DFT results

Calculations on Cu2NiSn (space group P4/mmm) (-4.5% uniaxial strain along [110]) with HSE06 (remark: without LO-TO splitting) yield a top zone-centre optical mode of 262 cm⁻¹.

Calculations on trigonal Sr2Al2Te5 (space group P-3m1) with rev-vdW-DF2 yield a formation energy of -0.93 eV per atom.

Calculations on monoclinic MgSnSi2O7 (space group C2) with sX-LDA yield a threshold energy for strong absorption (10 per micrometer) of 6.552 eV, a spectral reflectance at 589 nm of 6.429 %, an index of refraction at 589 nm of 1.679, an extinction coefficient at 589 nm of 0.000, an index of refraction at 193 nm of 1.988 and an extinction coefficient at 193 nm of 0.119.

With EAM (force field), we obtain for monoclinic PdPt2 (space group C2/m) a volume of 14.8 Å3/atom.

Calculations on monoclinic V5Pt7 (space group C2/m) with PET-OMat-S (machine-learned potential) yield a formation energy of -0.54 eV per atom.

With r2SCAN, we obtain for tetragonal Nb3Os (space group P4/mmm) a calculated energy band gap of 0.00 eV. In the lab, Nb3Os (A15, Pm-3n) shows a band gap of 0 eV (a metal, no gap).

Calculations on monoclinic In5GaAs2Sb4 (space group Pm) (+0.5% uniaxial deformation along [010]) with r2SCAN yield an E(ε) − E(0) of 0.143 meV/atom and a uniaxial normal stress (compression negative) of 0.289 GPa.

Calculations on tetragonal LaTeSe2O (space group P4/nmm) (+1.5% isotropic strain within the (001) plane) with MVS yield a density of states within about 0.2 eV of the Fermi energy of 0.163 states/eV per atom.

With PET-OMAD-S+D3(BJ) (machine-learned potential), we obtain for tetragonal B5PAs2Sb2 (space group I-4m2) a C44 of 110.5 GPa, an isotropic Poisson ratio (VRH) of 0.214, a HV (empirical estimate) of 14.02 GPa, an aggregate compressional wave velocity VP of 6.789 km/s, a transverse sound velocity vt of the polycrystalline aggregate of 4.095 km/s and an elastic Debye temperature θD of 554.7 K.

With HSE06, we obtain for orthorhombic ordered In0.2Ga0.8P0.4As0.6 (space group Imm2) (-4.5% isotropic strain within the (001) plane) a volume of 21.6 Å3/atom.

With PBEsol, we obtain for orthorhombic TaRu2Co (space group Pmm2) a density of states within about 0.2 eV of the Fermi energy of 1.088 states/eV per atom.

Calculations on triclinic TeSe (space group P1) (+1% uniaxial deformation along [100]) with r²SCAN+D3(BJ) yield a volume of 30.3 Å3/atom.

Calculations on YNi3B2 (space group P6/mmm) (on the lattice of YRh3B2) with vdW-DF2 yield a density of states within about 0.2 eV of the Fermi energy of 0.793 states/eV per atom and a maximum local spin moment of 0.001 μ_B.

Calculations on tetragonal V7Fe (space group I4/mmm) with PBEsol yield a C33 of 336.9 GPa, a C44 of 36.17 GPa, an isotropic Poisson ratio (VRH) of 0.380, an aggregate compressional wave velocity VP of 6.448 km/s, a transverse sound velocity vt of the polycrystalline aggregate of 2.836 km/s and an elastic Debye temperature θD of 411.6 K.

Calculations on tetragonal ordered In0.8Ga0.2N (space group I-4) (-1.2% isotropic strain within the (001) plane) with PBEsol yield a volume of 14.4 Å3/atom.

Calculations on orthorhombic Mn2Co3Si (space group Cmmm) (-1.5% isotropic strain within the (001) plane) with PBEsol yield a unit cell dimension a of 3.888 Å, a lattice parameter b of 11.73 Å, a unit-cell parameter c of 5.658 Å, a mass per unit volume of 8.102 g/cm³, a mean nearest-neighbour distance of 2.379 Å and a minimum distance from Mn to its nearest neighbors of 2.398 Å.

Calculations on cubic Y3SnN (space group Pm-3m) with HSE06 yield a volume of 21.7 Å3/atom.

Calculations on tetragonal Ta2Cu3 (space group I4/mmm) with r2SCAN yield a mass per unit volume of 12.94 g/cm³, a mean nearest-neighbour distance of 2.644 Å, a unit cell dimension a of 2.773 Å, a unit-cell parameter c of 18.45 Å and a mean bond length between the Ta site and its 14 nearest neighbours of 2.882 Å.

Calculations on trigonal BaFePtO6 (space group P-31c) with PBEsol yield a density of states within about 0.4 eV of the Fermi energy of 0.502 states/eV per atom, a spin polarisation in the vicinity of the Fermi level of 23.15 % and a maximum local spin moment of 1.900 μ_B.

With SevenNet-0 (machine-learned potential), we obtain for Co3Pt2Cu (space group C2/m) a volume of 12.8 Å3/atom.

Calculations on NbMoS4 (space group P2/m) with rev-vdW-DF2 (remark: doubtful: the result may have an error that comes from the set-up or the analysis) yield a spectral reflectance at 589 nm of 27.71 %, an index of refraction at 589 nm of 1.999 and an extinction coefficient at 589 nm of 1.438.

Calculations on orthorhombic CsAuTe (space group Cmcm) with r²SCANh yield a calculated minimum vertical band gap of 2.708 eV.

With PBEsol, we obtain for monoclinic K2NaAg3C6 (space group C2/m) a mh* (harmonic average over directions) of 1.226 mₑ.

With TASK, we obtain for Mn2IrCo2PdGa2 (space group P-4m2) (at 4 GPa) a total magnetic moment per atom of 1.24 μB/atom.